Task: estimate the r2SCAN with a full core hole result for the mean spectrum of 8 random O atoms in amorphous In-Ga-Zn-O (In:Ga:Zn = 3:1:1) (defect-free, quenched sample 2, 1 eV broadening, energy scale calibrated to ZnO's measured peak) (remark: such values missed their lab check; a learned potential made the glass).
Answer: X-ray absorption onset E_onset at the O K edge (0.25 Mb criterion) 531.48 eV, absorption-weighted mean photon energy ⟨E⟩ at the O K edge from 528 to 548 eV 538.33 eV, energy position of peak 1 of 2 in the O K-edge X-ray absorption near-edge structure 533.7 eV and energy of the 2nd of 2 peaks in the O K-edge XANES 537.3 eV